DFT results

MgO2Zn [P3m1, #156] | DFT-PBE | cell volume per atom: 12 Å³/atom
NbS2Se2W [P3m1, #156], neutral W monovacancy, relative to the pure elements, supercell of 24 atoms | PBE+D3(BJ) | formation enthalpy: 5.2 eV
AuCu3 [P-6m2, #187], substitutional Pt impurity at the Au site, 11.1% Pt-doped | DFT-PBEsol | a-axis lattice constant: 2.685 Å | c-axis lattice parameter: 8.382 Å | average of the 12 shortest interatomic distances from the doping site: 2.688 Å | ΔV_atom/V_atom: -0.614 %
rock-salt carborundum, (0 0 1)-oriented surface, 8.1-Å-thick slab | DFT-r2SCAN (remark: doubtful: it includes the strain energy of another functional's geometry) | E_surf: 1.5 J/m^2; vs experiment: SiC (hexagonal, P63mc): mean surface energy 3 J/m²
CaSi2Zr [Amm2, #38] | MACE-MPA-0 (machine-learned potential) | compression modulus: 81 GPa
BrClCsTl [P4mm, #99], substitutional Cd impurity at the Tl site, 1 in every 8 substituted | DFT-PBE | total spin magnetic moment of the cell: 1 μB | highest spin moment of any atom: 0.225 μB
zinc germanium dinitride [P2_1/c, #14], (0 1 0)-oriented surface, 9.6-Å-thick slab | DFT (LDA) | E_vac − E_CBM: 4.6 eV
hafnium titanate [Pmn2_1, #31], (1 0 0)-oriented surface, 3.9-Å-thick slab | DFT-PBE | average nearest-neighbour interatomic distance: 1.844 Å | distance between the top and bottom atomic planes of the slab: 2.454 Å | shortest interatomic distance: 1.815 Å
AlGaNP [P3m1, #156], neutral Ga-on-P antisite defect (next to 3 Al and 1 Ga), +0.8% biaxial strain in the (0001) plane, 32-atom supercell | DFT-r2SCAN | calculated energy gap between occupied and unoccupied states: 0.000 eV
Ag3W [Fm-3m, #225] | vdW-DF-cx | formation enthalpy: 0.8 eV/atom
AgAl3 [C2/m, #12] | MACE-MPA-0 (machine-learned potential) | formation enthalpy: 0.0 eV/atom
HfN8Ti2WZr4 [I4/mmm, #139] | PET-OMat-S (machine-learned potential) | compression modulus: 261 GPa
CdNa17Sb6 [P-62m, #189] | DFT (LDA) (remark: doubtful) | highest spin moment of any atom: 0.000 μB
cuprostibite (dicopper antimonide), (0 0 1)-oriented surface, 18.4-Å-thick slab | DFT-PBEsol | E_vac − E_F: 4.5 eV
AlGa3In2P6 [C2, #5] | PBE+D3 | harmonic mean of the directional hole effective masses: 0.205 m_e
Ta2Nb4N3 [C2/m] | SCAN (remark: doubtful: it includes the strain energy of another functional's geometry) | formation energy referenced to the P-31m phases of Nb2N and Ta2N: -4.040 meV atom⁻¹